At the DFT-r2SCAN level, the (112) surface of B<sub>2</sub>GaTa<sub>5</sub> [I4/mcm, No. 140] shows a surface energy per unit area of 3.16 J/m2. According to r²SCAN+U, the (01-12) surface of Ag2MnF6 [P-3] has a surface energy per unit area of 0.33 J/m2. At the DFT-r2SCAN level, the (131) surface of CoV<sub>5</sub> [Cmmm, No. 65] shows a surface energy per unit area of 2.69 J/m2. According to DFT-r2SCAN, the (100) surface of MoO<sub>4</sub>Zr [Cmmm, No. 65] has a surface energy per unit area of 0.97 J/m2. According to DFT-r2SCAN, the (110) surface of Al<sub>4</sub>C<sub>4</sub>Th [I4/m, No. 87] has a surface energy per unit area of 1.76 J/m2. According to r²SCAN+rVV10, the (21-30) surface of AgAlO2 [P63/mmc] has a surface energy per unit area of 1.54 J/m2. At the DFT-r2SCAN level, the (100) surface of monoclinic nickel diphosphide (treated as non-magnetic) shows a surface energy per unit area of 0.94 J/m2. According to DFT-r2SCAN, the (131) surface of IrMn<sub>5</sub> [Cmmm, No. 65] has a surface energy per unit area of 1.79 J/m2. At the DFT-r2SCAN level, the (201) surface of GaNaP [C2/m, No. 12] shows a surface energy per unit area of 0.44 J/m2. At the DFT-r2SCAN level, the (100) surface of lithium orthoantimonate [P2/c, No. 13] shows a surface energy per unit area of 0.82 J/m2. At the DFT-PBEsol level, the (001) surface of CrB-type tantalum monoboride shows a surface energy per unit area of 3.82 J/m2. According to DFT-r2SCAN, the (310) surface of chernovite-(Y) (yttrium orthoarsenate) has a surface energy per unit area of 0.88 J/m2. At the DFT-r2SCAN level, the (001) surface of Bi<sub>2</sub>N<sub>2</sub>Th<sub>3</sub> [I4/mmm, No. 139] shows a surface energy per unit area of 1.09 J/m2. According to DFT-r2SCAN, the (102) surface of BeO<sub>3</sub>Sr<sub>2</sub> [C2/c, No. 15] has a surface energy per unit area of 0.76 J/m2. According to DFT-r2SCAN, the (107) surface of Ni<sub>3</sub>Rh<sub>4</sub> [I4/mmm, No. 139] has a surface energy per unit area of 2.01 J/m2. At the DFT-r2SCAN level, the (001) surface of Pd<sub>9</sub>Si<sub>2</sub> [Pnma, No. 62] shows a surface energy per unit area of 1.50 J/m2.